## Sc4AgCu2Zn in R-3m
HISS results
density of states within about 0.4 eV of the Fermi level: 0.536 states/eV per atom

## Zr₅FeSb₃ in P6₃/mcm, no. 193, Bi replacing Sb, 1 out of 12
r2SCAN meta-GGA results
density of states within about 0.4 eV of the Fermi level: 0.603 states/eV per atom
spin polarisation near the Fermi level: 5.29 %
largest spin moment on one atom: 2.446 μB

## SrGa₆ in P4/mmm, no. 123, Si replacing Ga (3-fold site), 1 out of 24
r2SCAN meta-GGA results
density of states within about 0.4 eV of the Fermi level: 0.263 states/eV per atom

## Zr₄RuRh in P4/mmm, no. 123, neutral Zr-on-Rh antisite defect, supercell size: 24 atoms
HSE06 hybrid DFT results
density of states within about 0.4 eV of the Fermi level: 0.728 states/eV per atom

## Ir₂RhPt in P4/mmm, no. 123
optB88-vdW results
density of states within about 0.4 eV of the Fermi level: 1.308 states/eV per atom

## Y₂RhPt₅ in Pbam, no. 55, neutral missing Pt atom (site 2 of 3), supercell size: 32 atoms
r²SCAN+SOC results
density of states within about 0.4 eV of the Fermi level: 0.737 states/eV per atom

## lanthanum platinum borocarbide in I4/mmm, no. 139, P replacing C, 1 out of 5
r²SCAN+SOC results
density of states within about 0.4 eV of the Fermi level: 0.354 states/eV per atom

## BaAu2GaAl in Cmme
optB88-vdW results
density of states within about 0.4 eV of the Fermi level: 0.552 states/eV per atom

## BaIr in P6₃/mmc, no. 194, neutral C interstitial, supercell size: 32 atoms
r²SCAN+D3(BJ)+SOC results
remark: doubtful
density of states within about 0.4 eV of the Fermi level: 0.468 states/eV per atom

## CuSn2Sb3 in Cc
BEEF-vdW results
density of states within about 0.4 eV of the Fermi level: 0.160 states/eV per atom

## Pt₄AgTe₈ in I4̄m2, no. 119, P replacing Te (4-fold site), 1 out of 16
LAK results
density of states within about 0.4 eV of the Fermi level: 0.316 states/eV per atom

## SrIr₅Zn₇ in C2, no. 5
rev-vdW-DF2 results
density of states within about 0.4 eV of the Fermi level: 0.578 states/eV per atom

## CrAl₃ in I4/mmm, no. 139
HISS results
density of states within about 0.4 eV of the Fermi level: 0.204 states/eV per atom
largest spin moment on one atom: 3.696 μB

## Sc₂AgGa in Fm3̄m, no. 225, Pb replacing Ga, 1 out of 8
HSE06 hybrid DFT results
density of states within about 0.4 eV of the Fermi level: 0.510 states/eV per atom

## Sc₂Rh₅P₂ in P4/mmm, no. 123, neutral missing P atom, supercell size: 36 atoms
DFT (PBEsol) results
density of states within about 0.4 eV of the Fermi level: 0.593 states/eV per atom

## Sc₃FeC₃ in Cmcm, no. 63
N12 results
density of states within about 0.4 eV of the Fermi level: 0.642 states/eV per atom
spin polarisation near the Fermi level: 0.77 %
largest spin moment on one atom: 0.378 μB

## InAl2C in P63/mmc, Ga substituting for In, 1 in 8
HSE06 hybrid DFT results
density of states within about 0.4 eV of the Fermi level: 0.143 states/eV per atom

## ordered Hf₀.₅Ti₄.₅Ge₃ in P312, no. 149, C replacing Ge, 1 out of 12
HSE06 hybrid DFT results
density of states within about 0.4 eV of the Fermi level: 0.460 states/eV per atom

## Mo9Pt2Ag in P2/m, neutral Pt-on-Mo antisite (site 1 of 4), 24-atom cell
DFT (PBEsol) results
density of states within about 0.4 eV of the Fermi level: 0.772 states/eV per atom

## Mo₂CrIr₅ in Amm2, no. 38, neutral Mo-on-Ir antisite defect (site 2 of 3), supercell size: 32 atoms
HSEsol results
density of states within about 0.4 eV of the Fermi level: 0.497 states/eV per atom

## Ti₄IrAu in P4/mmm, no. 123, Pt replacing Ir, 1 out of 4
AM05 results
density of states within about 0.4 eV of the Fermi level: 0.681 states/eV per atom

## PtPd₃Ga₄ in R3, no. 146, Au replacing Pd, 1 out of 12
HSE06 hybrid DFT results
density of states within about 0.4 eV of the Fermi level: 0.154 states/eV per atom

## Mg₄YPt₂ in P4₂/mnm, no. 136
rev-vdW-DF2 results
density of states within about 0.4 eV of the Fermi level: 0.502 states/eV per atom

## Y₂Rh₃Si in R3̄m, no. 166, neutral Y-on-Rh antisite defect, supercell size: 24 atoms
r2SCAN meta-GGA results
density of states within about 0.4 eV of the Fermi level: 0.507 states/eV per atom

## Mo₇RuN₈ in P3m1, no. 156, F replacing N (site 4 of 4), 1 out of 16
OFR2 results
density of states within about 0.4 eV of the Fermi level: 0.410 states/eV per atom

## V₂Ru in I4/mmm, no. 139
r²SCAN+D3(BJ)-ATM results
density of states within about 0.4 eV of the Fermi level: 0.744 states/eV per atom

## Mo₂V₂S₇Se in P1, no. 1, Br replacing S (site 1 of 7), 1 out of 14
rVV10 results
density of states within about 0.4 eV of the Fermi level: 0.488 states/eV per atom

## YPt2Cu in I4/mmm, Ta substituting for Y, 1 in 8
r²SCAN+SOC results
density of states within about 0.4 eV of the Fermi level: 0.333 states/eV per atom

## Nb3S4 in P63/m, C substituting for S (6-fold site), 1 in 16
HSEsol results
density of states within about 0.4 eV of the Fermi level: 0.303 states/eV per atom

## Rh2Pd in P-3m1, Zn substituting for Pd, 1 in 9
DFT-LDA results
density of states within about 0.4 eV of the Fermi level: 1.482 states/eV per atom

## Mg₆ZnGa in C2/m, no. 12, neutral missing Mg atom (next to 1 Ga, 10 Mg and 1 Zn), supercell size: 32 atoms
DFT (PBEsol) results
density of states within about 0.4 eV of the Fermi level: 0.408 states/eV per atom

## Pd₃NiSe₆ in R3, no. 146
optB88-vdW results
density of states within about 0.4 eV of the Fermi level: 0.545 states/eV per atom